When Cu1 Ga1 La1 Pt2 (I4̄m2) is calculated with r2SCAN meta-GGA, the absorption of a small sphere in water (400 to 700 nm) is 18 μm²/μm³ and the absorption of a small sphere in water (700 to 1350 nm) is 6.3 μm²/μm³. We ran r2SCAN meta-GGA on Ce1 Ni1 Sc1 Se3 (Cmcm) and found that its mean Bader charge (Ce) is 1.72 e, its mean Bader charge (Ni) is 0.10 e, its mean Bader charge (Sc) is 1.73 e and its mean Bader charge (Se) is -1.18 e. We ran r2SCAN meta-GGA on Eu2 N3 Si1 (Cmce) and found that its field gradient Vzz (Si) is -1.51 ×10²¹ V/m² and its field gradient's asymmetry (Si) is 0.86. When La2Ir3Ga5 (Ibam) is calculated with r2SCAN meta-GGA, the energy of formation is -0.8 eV/atom. We ran r²SCAN+U+rVV10 on F8 Ge2 V1 (P1̄) and found that its mean spins with what they induce (V) is 1 μB. When Al1 Ba1 Si1 (P6̄m2) is calculated with r2SCAN meta-GGA (remark: metallic, and in good metals electrons carry most of the heat), the bulk over shear modulus is 1.28, the longitudinal sound speed is 5.28 km/s, the transverse sound speed is 3.26 km/s, the mean sound speed is 3.60 km/s, the Debye temperature is 353 K and the minimum lattice thermal conductivity is 0.71 W/(m K). We ran r²SCAN+rVV10 on C₂₈H₃₄N₄O₂ (P1̄) and found that its electron density of states mass is 7.5 m_e, its effective density of conduction states at 300 K is 5.1e+20 per cm³, its distance to the next conduction band is 1.16 eV, its hole mass is 5.1 m_e, its hole density of states mass is 4.8 m_e and its effective density of valence states at 300 K is 2.6e+20 per cm³. When Al1 Hf6 Zr1 (Amm2) is calculated with r2SCAN meta-GGA, the plasma frequency is 3.02 eV, the rms Fermi velocity is 2.96 ×10⁵ m/s, the resistivity times mean free path is 17.2 ×10⁻¹⁶ Ω m², the lowest plasma frequency is 2.46 eV, the highest plasma frequency is 3.32 eV and the resistivity times mean free path along best axis is 14.5 ×10⁻¹⁶ Ω m². When AuRhS2 (R-3m) is calculated with r2SCAN meta-GGA, the distance to the next valence band is 0.00 eV. We ran r2SCAN meta-GGA on Ga2 Ge1 Pd1 Sr1 (Imm2) and found that its unscreened plasma energy of free electrons is 4.79 eV, its least unscreened plasma energy over polarisations is 4.63 eV, its lowest plasmon is 13.56 eV, its sunlight absorbed by an opaque piece is 45 %, its daylight through a 10 nm film is 22 % and its width of hyperbolic range is 0.00 eV. We ran r2SCAN meta-GGA on Ag2 Al1 F6 K1 (R3̄) and found that its hole mass (along c) is 40 m_e. When La(HCO2)3 (R3m) is calculated with r²SCAN shifted to the HSE06 gap, the refractive index at 589 nm (across c) is 1.71 and the refractive index at 589 nm (along c) is 1.69.